Task: estimate the PBE result for CdZnS2 (Pmc2_1, orthorhombic).
Answer: bulk modulus 61 GPa

Q: What does PET-OMat-S (machine-learned potential) give for CoAg3Cu2 (P4mm)?
A: The bulk modulus is 113 GPa.